First-principles data

We ran PET-OMat-S+D3(BJ) (machine-learned potential) on HfSiC2 [P6_3mc] and found that its bulk modulus B is 163 GPa.
When Zn3S2Se [P6_3mc] is calculated with DFT (r2SCAN), the atomic volume is 20.6 A^3/atom.
As measured, unstrained HgBa2Ca2Cu3O8 (Hg-1223, P4/mmm) has a = 3.85, c = 15.95 Å. We ran DFT-PBEsol on HgBa2Ca2Cu3O8 [P4/mmm] (+1.5% biaxial strain in the (100) plane) and found that its lattice parameter c is 16.20 angstrom, its mass density is 6.038 g cm⁻³, its average nearest-neighbour interatomic distance is 2.102 angstrom, its minimum first-shell coordination distance d_min of Ba is 2.724 angstrom, its longest Ba–neighbour distance in the first coordination sphere is 2.903 angstrom and its ε_⊥ (normal to the (100) plane) is -0.913 %.
We ran DFT-PBE on Cu2InGaSe4 [I-4] and found that its lattice parameter along the a axis is 5.775 angstrom, its lattice parameter c is 11.56 angstrom, its mass density is 5.403 g cm⁻³, its average nearest-neighbour interatomic distance is 2.471 angstrom, its minimum first-shell coordination distance d_min of In is 2.641 angstrom and its longest In–neighbour distance in the first coordination sphere is 2.641 angstrom.
When orthorhombic zinc germanium dinitride [Pna2_1] is calculated with GLLB-SC, the electron effective mass m* is 0.18 mₑ.
We ran DFT (LDA) on ordered Zr0.5Ti0.5O2 [Cmmm] (-0.8% biaxial strain in the (100) plane) and found that its atomic volume is 11.1 A^3/atom.
When FeCo2Cu [P4/mmm] is calculated with EAM (force field), the elastic stiffness c44 is 93.71 GPa, the Poisson's ratio (Voigt–Reuss–Hill average) is 0.338, the polycrystalline longitudinal sound velocity is 4.975 km/s, the transverse acoustic velocity v_T in polycrystalline form is 2.460 km/s and the elastic-constant Debye temperature T_D is 364.8 K.
When TaTiC2 [P4/mmm] (at 15 GPa) is calculated with DFT-PBEsol, the computed bandgap is 0.00 eV.